dissociation step *SiH2(CH3)2 → *SiH2CH3 + *CH3 on the (110) facet of W by rev-vdW-DF2 (remark: this method missed its lab check; it probably has a faster way to split) -> energy barrier for the surface reaction from the adsorbed initial state 0.43 eV, apparent activation barrier, referenced to the gas-phase reactant -1.88 eV
MgZnSe2 (No. 115), interstitial Ar atom, alloy with an ordered atomic arrangement by r2SCAN+rVV10 with HSE06 band edges (remark: the carriers may be the host's own; a lower state may be missing) -> zero-phonon line (ZPL) for electron capture at q = +2 2.18 eV, relaxation energy for electron capture in charge state +2 1.45 eV, mean energy of the phonons coupled to electron capture by a center of charge +2 24 meV, lower-bound Huang-Rhys factor for capture of an electron by the defect with charge +2 61.0, classical ΔEb for nonradiative electron capture at charge +2 0.09 eV, photoluminescence linewidth at 300 K for recombination of a conduction-band electron with the defect in charge state +2 0.67 eV